* Cd4Te3Se (R3m), N on Se's site, in the growth that favours it most: r2SCAN+rVV10 with HSE06 band edges E_form at the VBM (q = +1) 4.05 eV, E_form at the VBM (q = 0) 3.57 eV, E_form at the VBM (q = -1) 3.63 eV